KAgGaBO4 [I-4, no. 82] was studied in DFT (r2SCAN), where its average electron effective mass equals 0.37 mₑ.
C4H20B4I2N2O6 [P-1, no. 2] (at p = 3 GPa) was studied in HSE06+D3(BJ) (remark: doubtful), where its average electron effective mass equals 7.27 mₑ.
CaIn2Te4 [I422] (-4.5% biaxial strain in the (001) plane) was studied in revTPSS, where its average electron effective mass equals 0.28 mₑ.
Ga3Al2P4As [R3m, no. 160] was studied in DFT (PBEsol), where its average electron effective mass equals 0.35 mₑ.